DFT results

## gas-phase protolysis Pt(acac)2 + (CH3)3CNH2 → Pt((CH3)3CNH)(acac) + Hacac, Hacac: acetylacetone (enol), acac: acetylacetonate
ωB97X-D3(BJ) results
Pt-N bond length in the first product (bond formed by the reaction): 1.86 Å
Mayer's bond order for the new platinum-nitrogen bond in the first-listed product: 1.45
Hirshfeld charge of Pt in the first product: 0.24 e
length of the newly formed H–O bond in the second product: 1.01 Å
Mayer bond order between the newly bonded H and O atoms in the second product: 0.86